Calculated properties

| Crystal | Symmetry | Functional | Remark | ω_max(Γ) [1/cm] |
|---|---|---|---|---|
| N1 Nb1 Zr1 | P4/nmm, no. 129 | GGA-PBEsol | without LO-TO splitting | 513 |